Calculated properties

compound, method, "shortest Mo-N distance, centre to ligand [angstrom]", upper end of the range of central Mo to ligand N distances [angstrom], intrinsic atomic orbital charge on the central Mo [e], central-atom Mo charge from Bader charge analysis [e]
gaseous Mo(NEtMe)6, PBE0-D3(BJ), 2.028, 2.039, 1.50, 2.44